formula  symmetry  case  theory  result
quartz (SiO2)  P3221  silver at an interstitial site, charge +2, spin 1/2, about C2 symmetry, nucleus: O with 2 Si at 1.69 Å and 1 Ag at 2.06 Å, 2.06 Å from the atom with the most spin, mean of 2 alike  PBEsol on HSE06 geometries  a_iso(¹⁷O) -27.6 MHz; ¹⁷O anisotropic HFCC A_aniso (A∥ = A_iso + 2A_aniso) -20.2 MHz; ¹⁷O quadrupolar coupling constant CQ 5.98 MHz; site spin magnetisation (Voronoi-cell integration) 0.119 electrons
corundum (Al2O3)  -  germanium–vacancy complex (Ge_Al–v_O), charge 0, spin 1/2, about C1 symmetry, nucleus: O with 3 Al at 1.81 to 1.92 Å, 2.31 Å from the atom with the most spin  DD-PBE0 on HSE06 geometries  a_iso(¹⁷O) -34.9 MHz; ¹⁷O anisotropic HFCC A_aniso (A∥ = A_iso + 2A_aniso) -6.54 MHz; ¹⁷O quadrupolar coupling constant CQ 2.74 MHz; site spin magnetisation (Voronoi-cell integration) 0.041 electrons
monoclinic HfO2  -  cobalt at an interstitial site, charge 0, spin 1/2, about C1 symmetry, nucleus: O with 1 Co at 2.16 Å and 4 Hf at 2.18 to 2.29 Å, 2.16 Å from the atom with the most spin  DD-PBE0 on HSE06 geometries  a_iso(¹⁷O) -36.3 MHz; ¹⁷O anisotropic HFCC A_aniso (A∥ = A_iso + 2A_aniso) -6.71 MHz; ¹⁷O quadrupolar coupling constant CQ -1.34 MHz; site spin magnetisation (Voronoi-cell integration) 0.029 electrons
InGaZnO4  P2/m  Pt on Ga's site, Ga and Zn ordered in rows, charge +2, spin 1/2, about C1 symmetry, nucleus: O with 1 Pt at 1.91 Å, 1 Ga at 1.93 Å and 1 Zn at 2.13 Å, 1.91 Å from the atom with the most spin  DFT-HSE06  a_iso(¹⁷O) -37.2 MHz; ¹⁷O anisotropic HFCC A_aniso (A∥ = A_iso + 2A_aniso) -24.3 MHz; ¹⁷O quadrupolar coupling constant CQ 9.93 MHz; nuclear quadrupole coupling asymmetry η 0.65; site spin magnetisation (Voronoi-cell integration) 0.134 electrons; PAW-sphere s spin population of the atom 0.005 electrons